DFT results

transition-state theory on r2SCAN+rVV10 predicts that the reaction [C2H2N3]* + HfCp(NMe2)3 → NMe2* + [C2H2N3]Hf(C5H5)(NMe2)2 (HfCp(NMe2)3 = (cyclopentadienyl)tris(dimethylamido)hafnium) at a full inhibitor layer of 1,2,4-triazole (bound by triazole + NH2* → C2H2N3* + NH3; 3.4 per nm²), less one molecule per cell, on amorphous Si3N4 with 4.3 NH2 and 4.3 NH per nm² (1.16 nm² cell, gas at 10 Pa) (remark: not checked against measurements; a lower path may exist; its edge-sharing tetrahedra may be unusually reactive; one patch of a glass that a learned potential made; the slab has a lower form; with estimated vibrations) has a log10 of the forward prefactor in s⁻¹ at 250 °C, with the adsorbed state as the initial state of 9.6 and a log10 of the rate constant from the adsorbed state in s⁻¹ at 250 °C of -12.4. transition-state theory on r2SCAN+rVV10 gives the reaction RuCpEt(CO)2 → Ru(C5H5)Et(CO)* + CO* (RuCpEt(CO)2 = dicarbonyl(cyclopentadienyl)(ethyl)ruthenium) on bare Ru(0001) (1.01 nm² cell, gas at 10 Pa) (remark: this method missed its lab check on sticking probabilities) a log10 of the forward prefactor in s⁻¹ at 250 °C, with the adsorbed state as the initial state of 13.0 and a log10 of the rate constant from the adsorbed state in s⁻¹ at 250 °C of 12.5. transition-state theory on r2SCAN+rVV10 predicts that the reaction Hf(NMe2)4 → Hf(NMe2)3* + NMe2* (Hf(NMe2)4 = tetrakis(dimethylamido)hafnium) at a full inhibitor layer of butylphosphonic acid (bound by BuPO3H2 → PC4H10O3* + ½ H2; 5.4 per nm²) on bare W(110) slab (1.48 nm² cell, gas at 10 Pa) (remark: not checked against measurements; a structure isn't fully relaxed; a surface atom is drawn up, over an unknown barrier; from a constrained structure, not a true saddle; its electronic state is in doubt; the inhibitors move aside, over an unknown barrier; with estimated vibrations) has a log10 of the forward prefactor in s⁻¹ at 250 °C, with the adsorbed state as the initial state of 8.2 and a log10 of the rate constant from the adsorbed state in s⁻¹ at 250 °C of -108.3. transition-state theory on r2SCAN+rVV10 gives the reaction O-[C8H11O2Si]* + Ru(EtCp)2 → O-Ru(EtCp)* + [C8H11O2Si]EtCp (Ru(EtCp)2 = bis(ethylcyclopentadienyl)ruthenium) at a full inhibitor layer of trimethoxy(phenyl)silane (bound by SiPh(OMe)3 + H* → SiC8H11O2* + CH4O; 2.1 per nm²) on non-crystalline SiO2 with 4.1 surface OH groups per square nanometer (1.45 nm² cell, gas at 10 Pa) (remark: not checked against measurements; a higher saddle may lie on the way; from a constrained structure, not a true saddle; one patch of a glass that a learned potential made; the slab has a lower form; with estimated vibrations) a log10 of the forward prefactor in s⁻¹ at 250 °C, with the adsorbed state as the initial state of 11.1 and a log10 of the rate constant from the adsorbed state in s⁻¹ at 250 °C of -26.8. transition-state theory on r2SCAN+rVV10 gives the reaction O-H* + Hf(MeCp)2Me2 → O-Hf(MeCp)Me2* + MeCpH (Hf(MeCp)2Me2 = dimethylbis(methylcyclopentadienyl)hafnium) at a full inhibitor layer of (dimethylamino)trimethylsilane (bound by SiMe3(NMe2) + H* → SiC3H9* + C2H7N; 2.5 per nm²), less one molecule per cell, on non-crystalline HfO2 with 6.7 surface OH groups per square nanometer (1.19 nm² cell, gas at 10 Pa) (remark: not checked against measurements; one patch of a glass that a learned potential made; with estimated vibrations) a log10 of the forward prefactor in s⁻¹ at 250 °C, with the adsorbed state as the initial state of 11.9 and a log10 of the rate constant from the adsorbed state in s⁻¹ at 250 °C of -12.9. transition-state theory on r2SCAN+rVV10 predicts that the reaction Ru(tmm)(CO)3 → Ru(CO)3* + tmm* (Ru(tmm)(CO)3 = tricarbonyl(trimethylenemethane)ruthenium) at a full inhibitor layer of 1-octanethiol (bound by OctSH → C8H17S* + ½ H2; 6.1 per nm²) on bare Cu(111) (1.48 nm² cell, gas at 10 Pa) (remark: not checked against measurements; from a constrained structure, not a true saddle; the inhibitors move aside, over an unknown barrier; with estimated vibrations) has a log10 of the forward prefactor in s⁻¹ at 250 °C, with the adsorbed state as the initial state of 13.3 and a log10 of the rate constant from the adsorbed state in s⁻¹ at 250 °C of -69.4. transition-state theory on r2SCAN+rVV10 gives the reaction [C6H6N]* + Mo(C6H6)2 → [C6H6N]Mo(C6H6)* + C6H6 at a full inhibitor layer of aniline (bound by aniline → C6H6N* + ½ H2; 4.5 per nm²) on pristine (100) surface of TiN (1.78 nm² cell, gas at 10 Pa) (remark: not checked against measurements; a structure isn't fully relaxed; from a constrained structure, not a true saddle; with estimated vibrations) a log10 of the forward prefactor in s⁻¹ at 250 °C, with the adsorbed state as the initial state of 12.7 and a log10 of the rate constant from the adsorbed state in s⁻¹ at 250 °C of -42.0. transition-state theory on r2SCAN+rVV10 predicts that the reaction [C5H14NSi]* + Hf(NMe2)4 → NMe2* + [C5H14NSi]Hf(NMe2)3* (Hf(NMe2)4 = tetrakis(dimethylamido)hafnium) at a full inhibitor layer of (dimethylamino)trimethylsilane (bound by SiMe3(NMe2) → SiC5H14N* + ½ H2; 2.0 per nm²) on bare Mo(110) (1.54 nm² cell, gas at 10 Pa) (remark: not checked against measurements; with estimated vibrations) has a log10 of the forward prefactor in s⁻¹ at 250 °C, with the adsorbed state as the initial state of 9.1 and a log10 of the rate constant from the adsorbed state in s⁻¹ at 250 °C of -12.5. transition-state theory on r2SCAN+rVV10 gives the reaction iPrOH → OiPr* + H* (by O-H scission; iPrOH = isopropanol) on non-crystalline Al2O3 with 7.2 surface OH groups per square nanometer (1.11 nm² cell, gas at 10 Pa) (remark: this method missed its lab check on sticking probabilities; one patch of a glass that a learned potential made; the slab has a lower form; with estimated vibrations) a log10 of the forward prefactor in s⁻¹ at 250 °C, with the adsorbed state as the initial state of 12.2 and a log10 of the rate constant from the adsorbed state in s⁻¹ at 250 °C of 7.7. transition-state theory on r2SCAN+rVV10 gives the reaction O-[C4H12NSi]* + HfCl4 → O-HfCl3* + [C4H12NSi]Cl* at a full inhibitor layer of bis(dimethylamino)dimethylsilane (bound by SiMe2(NMe2)2 + H* → SiC4H12N* + C2H7N; 2.0 per nm²), less one molecule per cell, on non-crystalline TiO2 with 4.1 surface OH groups per square nanometer (1.46 nm² cell, gas at 10 Pa) (remark: not checked against measurements; a higher saddle may lie on the way; one patch of a glass that a learned potential made; with estimated vibrations) a log10 of the forward prefactor in s⁻¹ at 250 °C, with the adsorbed state as the initial state of 13.1 and a log10 of the rate constant from the adsorbed state in s⁻¹ at 250 °C of -1.2.